PBE+D3(BJ) run on InGaSSe [Pm], +1.5% uniaxial strain along [100], other dimensions held finished: direction-averaged hole mass m_h (harmonic mean) = 0.225 m₀, energy relative to the unstrained structure = 1.294 meV atom⁻¹, tension-positive uniaxial stress = 1.192 GPa
PBEsol+D3(BJ) run on In3GaP4 [R3m], -0.8% biaxial strain in the (0001) plane finished: direction-averaged hole mass m_h (harmonic mean) = 0.166 m₀, energy relative to the unstrained structure = 1.395 meV atom⁻¹, mean in-plane normal stress in the tension-positive convention = -1.208 GPa